First-principles data

gaseous Et2O, name: diethyl ether; B2GP-PLYP-D3(BJ)//ωB97X-D3(BJ); vertical ionisation energy (VIE) 9.78 eV; adiabatic ionization energy (AIE) 9.47 eV
gaseous FeO2, name: iron dioxide; PBE0-D3(BJ)//ωB97X-D3(BJ) (remark: the double hybrid and the other functionals disagree; a ground state's spin is unsure); vertical ionisation energy (VIE) 10.72 eV
gaseous Sc(OMe), name: methoxoscandium; ωB97M-V//ωB97X-D3(BJ) (remark: not checked against measurements; unsure, as CCSD(T) disagrees; not a one-electron transition, so may not be a spectrum's first strong band); vertical ionisation energy (VIE) 6.12 eV
gaseous CrBr, name: chromium monobromide; PBE0-D3(BJ)//ωB97X-D3(BJ) (remark: not checked against measurements); vertical ionisation energy (VIE) 8.34 eV; adiabatic ionization energy (AIE) 8.28 eV; vertical electron affinity EA_v 1.14 eV
gaseous Rh(allyl), name: (allyl)rhodium; PBE0-D3(BJ)//ωB97X-D3(BJ) (remark: not checked against measurements); vertical ionisation energy (VIE) 6.92 eV; adiabatic ionization energy (AIE) 6.86 eV; vertical electron affinity EA_v 0.25 eV
gaseous GaCl3(C2H4), name: trichloro(ethylene)gallium; CCSD(T)//ωB97X-D3(BJ) (remark: not checked against measurements); vertical ionisation energy (VIE) 11.38 eV; AEA 2.04 eV; anion VDE 3.35 eV
gaseous V(O)H, name: hydridooxovanadium; B2GP-PLYP-D3(BJ)//ωB97X-D3(BJ) (remark: not checked against measurements; spin-contaminated); vertical ionisation energy (VIE) 8.99 eV
gaseous RuH2(CO)2, name: dicarbonyldihydridoruthenium; B2GP-PLYP-D3(BJ)//ωB97X-D3(BJ) (remark: not checked against measurements); vertical ionisation energy (VIE) 8.81 eV; adiabatic ionisation energy to the rearranged cation 8.34 eV; vertical electron affinity EA_v 0.89 eV; AEA 1.57 eV; anion VDE 3.79 eV
gaseous GeHCl, name: chlorogermylene; r²SCAN-D4//ωB97X-D3(BJ) (remark: this method's mean absolute error is over its lab check's limit); vertical ionisation energy (VIE) 9.47 eV
gaseous SeH, name: selenium monohydride; r²SCAN-D4//ωB97X-D3(BJ) (remark: not checked against measurements); vertical ionisation energy (VIE) 9.83 eV; adiabatic ionization energy (AIE) 9.82 eV; vertical electron affinity EA_v 2.11 eV; anion VDE 2.11 eV
gaseous SiCl(OSiH3), name: chloro(siloxo)silicon; r²SCAN-D4//ωB97X-D3(BJ) (remark: not checked against measurements); vertical ionisation energy (VIE) 9.60 eV; adiabatic ionization energy (AIE) 8.82 eV; vertical electron affinity EA_v 0.54 eV; AEA 0.87 eV; anion VDE 1.15 eV
gaseous SO2F2, name: sulfuryl fluoride; PBE0-D3(BJ)//ωB97X-D3(BJ) (remark: not checked against measurements); vertical ionisation energy (VIE) 13.28 eV; adiabatic ionization energy (AIE) 12.71 eV; anion VDE 4.28 eV
gaseous SnH2(tBu), name: (tert-butyl)dihydridotin; PBE0-D3(BJ)//ωB97X-D3(BJ) (remark: not checked against measurements); vertical ionisation energy (VIE) 7.53 eV; adiabatic ionization energy (AIE) 6.83 eV; vertical electron affinity EA_v 1.17 eV; AEA 1.77 eV; anion VDE 2.14 eV
gaseous Zr(CH2tBu)Cl3, name: trichloro(neopentyl)zirconium; ωB97M-V//ωB97X-D3(BJ) (remark: not checked against measurements); vertical ionisation energy (VIE) 9.60 eV; adiabatic ionisation energy to the rearranged cation 8.70 eV; vertical electron affinity EA_v 0.75 eV; AEA 1.30 eV; anion VDE 1.80 eV
gaseous SbO(OH), name: hydroxooxoantimony; ωB97M-V//ωB97X-D3(BJ) (remark: not checked against measurements); vertical ionisation energy (VIE) 10.05 eV; adiabatic ionization energy (AIE) 9.69 eV; vertical electron affinity EA_v 1.12 eV; AEA 1.34 eV; anion VDE 1.47 eV
gaseous TaCl5, name: tantalum pentachloride; CCSD(T)//ωB97X-D3(BJ) (remark: not checked against measurements); vertical ionisation energy (VIE) 11.32 eV; adiabatic ionization energy (AIE) 10.32 eV; vertical electron affinity EA_v 2.31 eV; AEA 2.59 eV; anion VDE 2.81 eV